Simulation summary

With r²SCAN, we obtain for Ir1 Y1 Zr1 (Pnma, orthorhombic) a bulk modulus of 110 GPa.
Calculations on ordered Rh2ZnSn0.5Ge0.5 (P4/mmm, tetragonal) with r²SCAN yield a bulk modulus of 199 GPa.